According to r2SCAN, Rb2IF7 [C2/c] has a me* (DOS) of 9.7 m₀, an effective DOS Nc (T = 300 K) of 7.5e+20 cm⁻³, an energy separation to the next conduction band of 0.11 eV, an effective mass of holes of 21 m₀, a mh* (DOS) of 25 m₀ and an effective valence band density of states (300 K) of 3.1e+21 cm⁻³.

According to r2SCAN, Sn3FeSc3 [No. 12] has an average atomic basin volume of scandium from Bader analysis of 13.1 Å3, an average atomic basin volume of iron from Bader analysis of 17.6 Å3 and an average atomic basin volume of tin from Bader analysis of 32.4 Å3.

According to r2SCAN, IrY4Ge8 [No. 25] has a distance between the nearest iridium and germanium atoms of 2.41 Å, a NN Ge–Ge separation of 2.54 Å and a distance between the nearest yttrium and germanium atoms of 2.94 Å.

According to r2SCAN, IrRhLa2 [No. 11] has a DOS at EF of 0.32 per eV per atom.

According to r²SCAN+rVV10, Lu(OH)2Br [P21/m] has a stiffness coefficient c44 of 28.5 GPa, a stiffness coefficient c55 of 23.9 GPa, a stiffness coefficient c66 of 51.7 GPa, a stiffness coefficient c15 of -18.0 GPa, a stiffness coefficient c25 of 7.1 GPa and a stiffness coefficient c35 of -3.5 GPa.

At the r²SCAN+rVV10 level, NaH2I3 [Cmc21] shows an average atomic basin volume of sodium from Bader analysis of 9.9 Å3, an average atomic basin volume of hydrogen from Bader analysis of 8.0 Å3 and an average atomic basin volume of iodine from Bader analysis of 52.5 Å3.

At the r²SCAN+SOC level, K3Th2NpN6 [C2/m] shows a r2SCAN Eg w/ SOC of 0.66 eV.

According to r2SCAN, Sn3PdMg4 [No. 123] has a formation energy of -0.24 eV per atom.